DFT results

compound & space group & method & result \\
\hline
BaAgAuTe2 & Cmme & r2SCAN+rVV10 & 5s-projected electron count per Te site in the occupied bands 1.8; Te 5s-band center vs. VBM (occupied states) -11.21 eV; 5p-projected electron count per Te site in the occupied bands 5.0; Te 5p-band center vs. VBM (occupied states) -2.59 eV \\
Y$_{4}$ZnSeS$_{2}$ & P2/m & DFT (r2SCAN) & 3p-projected electron count per S site in the occupied bands 4.7; barycentre of the filled part of the S 3p band referenced to the Fermi energy -5.11 eV \\
SrNiPuO$_{6}$ & C2/c & r2SCAN+U & 3d-projected electron count per Ni site in the occupied bands 8.0; Ni 3d-band center vs. VBM (occupied states) -3.34 eV; 6d-projected electron count per Pu site in the occupied bands 1.6; Pu 6d-band center vs. VBM (occupied states) -3.77 eV; 5f-projected electron count per Pu site in the occupied bands 4.7; Pu 5f-band center vs. VBM (occupied states) -2.04 eV \\
Sr2Pd3AgAs4 & P-4m2 & DFT (r2SCAN) & 4p-projected electron count per As site in the occupied bands 3.9; barycentre of the filled part of the As 4p band referenced to the Fermi energy -3.33 eV \\
Fe4P6ON12 & I-43m & DFT (r2SCAN) & 2p-projected electron count per N site in the occupied bands 4.3; N 2p-band center vs. VBM (occupied states) -5.37 eV \\
Mg$_{2}$HfRh$_{4}$Sn & P4/mmm & DFT (r2SCAN) & 5d-projected electron count per Hf site in the occupied bands 2.9; barycentre of the filled part of the Hf 5d band referenced to the Fermi energy -3.38 eV; 4d-projected electron count per Rh site in the occupied bands 8.6; barycentre of the filled part of the Rh 4d band referenced to the Fermi energy -2.95 eV; 5s-projected electron count per Sn site in the occupied bands 1.3; barycentre of the filled part of the Sn 5s band referenced to the Fermi energy -8.92 eV \\
LaY$_{2}$Ga$_{6}$ & P6/mmm & DFT (r2SCAN) & 5d-projected electron count per La site in the occupied bands 2.2; barycentre of the filled part of the La 5d band referenced to the Fermi energy -2.06 eV; 4f-projected electron count per La site in the occupied bands 0.1; barycentre of the filled part of the La 4f band referenced to the Fermi energy -1.69 eV; 4d-projected electron count per Y site in the occupied bands 1.9; barycentre of the filled part of the Y 4d band referenced to the Fermi energy -1.89 eV \\
Sc2GaP & Cmcm & DFT (r2SCAN) & 3d-projected electron count per Sc site in the occupied bands 1.8; barycentre of the filled part of the Sc 3d band referenced to the Fermi energy -2.16 eV; 4s-projected electron count per Ga site in the occupied bands 1.1; barycentre of the filled part of the Ga 4s band referenced to the Fermi energy -6.47 eV; 4p-projected electron count per Ga site in the occupied bands 2.6; barycentre of the filled part of the Ga 4p band referenced to the Fermi energy -2.27 eV \\
Ca$_{3}$Y$_{4}$Te$_{8}$ & C2/m & r2SCAN+rVV10 & 4d-projected electron count per Y site in the occupied bands 2.0; 5s-projected electron count per Te site in the occupied bands 1.7; barycentre of the filled part of the Te 5s band referenced to the Fermi energy -12.19 eV; 5p-projected electron count per Te site in the occupied bands 4.9; barycentre of the filled part of the Te 5p band referenced to the Fermi energy -3.79 eV \\
Y$_{3}$Rh$_{4}$Ge$_{4}$ & Immm & DFT (r2SCAN) & 4p-projected electron count per Ge site in the occupied bands 2.8; barycentre of the filled part of the Ge 4p band referenced to the Fermi energy -3.20 eV \\
LaO(NO$_{3}$) & Pmmn & DFT (r2SCAN) & 5d-projected electron count per La site in the occupied bands 1.1; La 5d-band center vs. VBM (occupied states) -2.20 eV; 4f-projected electron count per La site in the occupied bands 0.2; La 4f-band center vs. VBM (occupied states) -1.03 eV; 2p-projected electron count per N site in the occupied bands 1.8; N 2p-band center vs. VBM (occupied states) -8.36 eV \\
Ba$_{2}$ZrSnO$_{6}$ & Fm$\bar{3}$m & DFT (r2SCAN) & 5p-projected electron count per Sn site in the occupied bands 0.9; Sn 5p-band center vs. VBM (occupied states) -3.62 eV; 2p-projected electron count per O site in the occupied bands 5.1; O 2p-band center vs. VBM (occupied states) -1.67 eV \\
La$_{2}$In$_{2}$Ga & C2/m & DFT (r2SCAN) & 5d-projected electron count per La site in the occupied bands 2.0; barycentre of the filled part of the La 5d band referenced to the Fermi energy -1.55 eV; 4f-projected electron count per La site in the occupied bands 0.1; barycentre of the filled part of the La 4f band referenced to the Fermi energy -1.10 eV; 5s-projected electron count per In site in the occupied bands 1.1; barycentre of the filled part of the In 5s band referenced to the Fermi energy -5.52 eV \\
Sr$_{2}$UNpS$_{6}$ & P2$_{1}$/c & r2SCAN+rVV10 & 6d-projected electron count per U site in the occupied bands 2.4; 5f-projected electron count per U site in the occupied bands 2.9; U 5f-band center vs. VBM (occupied states) -0.85 eV; 6d-projected electron count per Np site in the occupied bands 2.3; 5f-projected electron count per Np site in the occupied bands 3.9; Np 5f-band center vs. VBM (occupied states) -1.34 eV \\
C$_{5}$H$_{11}$Cl$_{2}$O$_{3}$V & P$\bar{1}$ & r2SCAN+rVV10 & 3d-projected electron count per V site in the occupied bands 3.1; V 3d-band center vs. VBM (occupied states) -3.09 eV; 1s-projected electron count per H site in the occupied bands 0.7; H 1s-band center vs. VBM (occupied states) -4.33 eV; 2p-projected electron count per C site in the occupied bands 3.0; C 2p-band center vs. VBM (occupied states) -3.99 eV \\
La$_{3}$Co$_{3}$Al & Cmcm & DFT (r2SCAN) & 5d-projected electron count per La site in the occupied bands 2.4; barycentre of the filled part of the La 5d band referenced to the Fermi energy -1.85 eV; 4f-projected electron count per La site in the occupied bands 0.2; barycentre of the filled part of the La 4f band referenced to the Fermi energy -1.34 eV; 3d-projected electron count per Co site in the occupied bands 7.8; barycentre of the filled part of the Co 3d band referenced to the Fermi energy -2.11 eV \\
Li2PbCdO4 & I-42m & DFT (r2SCAN) & 2p-projected electron count per O site in the occupied bands 5.1; O 2p-band center vs. VBM (occupied states) -1.42 eV \\
Ca$_{8}$Al$_{2}$Sn & Immm & DFT (r2SCAN) & 3p-projected electron count per Al site in the occupied bands 3.8; barycentre of the filled part of the Al 3p band referenced to the Fermi energy -1.31 eV; 5s-projected electron count per Sn site in the occupied bands 1.7; barycentre of the filled part of the Sn 5s band referenced to the Fermi energy -7.44 eV; 5p-projected electron count per Sn site in the occupied bands 4.4; barycentre of the filled part of the Sn 5p band referenced to the Fermi energy -2.04 eV \\
La2YMg3Ir2Pt & Amm2 & DFT (r2SCAN) & 5d-projected electron count per La site in the occupied bands 2.4; barycentre of the filled part of the La 5d band referenced to the Fermi energy -2.52 eV; 4f-projected electron count per La site in the occupied bands 0.2; barycentre of the filled part of the La 4f band referenced to the Fermi energy -1.91 eV; 4d-projected electron count per Y site in the occupied bands 2.1; barycentre of the filled part of the Y 4d band referenced to the Fermi energy -2.47 eV \\
YPtCuSi$_{2}$ & I$\bar{4}$m2 & DFT (r2SCAN) & 4d-projected electron count per Y site in the occupied bands 2.2; barycentre of the filled part of the Y 4d band referenced to the Fermi energy -2.84 eV; 5d-projected electron count per Pt site in the occupied bands 9.0; barycentre of the filled part of the Pt 5d band referenced to the Fermi energy -4.34 eV; 3d-projected electron count per Cu site in the occupied bands 9.7; barycentre of the filled part of the Cu 3d band referenced to the Fermi energy -3.59 eV \\
HgInVCl$_{6}$ & C2 & r2SCAN+U+rVV10 & 5d-projected electron count per Hg site in the occupied bands 10; Hg 5d-band center vs. VBM (occupied states) -3.75 eV; 5s-projected electron count per In site in the occupied bands 0.8; In 5s-band center vs. VBM (occupied states) -7.74 eV; 5p-projected electron count per In site in the occupied bands 1.4; 3d-projected electron count per V site in the occupied bands 3.4 \\
MgSc$_{2}$V$_{2}$O$_{8}$ & C2 & r2SCAN+U & 3d-projected electron count per Sc site in the occupied bands 1.2; Sc 3d-band center vs. VBM (occupied states) -4.39 eV; 3d-projected electron count per V site in the occupied bands 2.9; V 3d-band center vs. VBM (occupied states) -3.87 eV; 2p-projected electron count per O site in the occupied bands 5.0; O 2p-band center vs. VBM (occupied states) -3.91 eV \\
NiMn$_{2}$Te$_{3}$ & P2$_{1}$/m & r2SCAN+rVV10 & 3d-projected electron count per Ni site in the occupied bands 8.9; barycentre of the filled part of the Ni 3d band referenced to the Fermi energy -2.11 eV; 3d-projected electron count per Mn site in the occupied bands 5.5; barycentre of the filled part of the Mn 3d band referenced to the Fermi energy -3.19 eV; 5s-projected electron count per Te site in the occupied bands 1.9; barycentre of the filled part of the Te 5s band referenced to the Fermi energy -11.43 eV \\
La$_{2}$Sc$_{3}$In$_{4}$ & P2$_{1}$/c & DFT (r2SCAN) & 5s-projected electron count per In site in the occupied bands 1.2; barycentre of the filled part of the In 5s band referenced to the Fermi energy -5.40 eV; 5p-projected electron count per In site in the occupied bands 2.5; barycentre of the filled part of the In 5p band referenced to the Fermi energy -1.38 eV \\